Calculated properties

Zr5VAu2 (space group No. 115) by PET-OMat-S (machine-learned potential) (remark: not the ground state) -> isotropic aggregate VS 2.425 km s⁻¹, θD from the mean sound velocity 296.3 K
ordered KTlSe1.5S0.5 (space group No. 42) by PET-OMAD-S (machine-learned potential) -> isotropic aggregate VS 1.359 km s⁻¹, θD from the mean sound velocity 149.2 K
B12AsP (space group No. 160) by DFT-PBEsol -> isotropic aggregate VS 7.587 km s⁻¹, θD from the mean sound velocity 1196 K
Rb3LuBrCl5 (space group No. 1) by DFT-PBEsol -> isotropic aggregate VS 1.249 km s⁻¹, θD from the mean sound velocity 128.3 K
Na2LiS3 (space group No. 8) by DFT-PBEsol -> isotropic aggregate VS 2.223 km s⁻¹, θD from the mean sound velocity 266.1 K
CaMg5Se6 (space group No. 8) by DFT-PBEsol -> isotropic aggregate VS 1.903 km s⁻¹, θD from the mean sound velocity 212.1 K
NaBr3 (sodium tribromide) (space group No. 2) by DFT-PBEsol (remark: doubtful: it relaxed to a cell whose proportions differ from the given one's by over 8%) -> isotropic aggregate VS 1.186 km s⁻¹, θD from the mean sound velocity 122.4 K
ordered Y2NBr1.5Cl1.5 (space group No. 8) by PET-OMAD-S (machine-learned potential) -> isotropic aggregate VS 1.680 km s⁻¹, θD from the mean sound velocity 191.4 K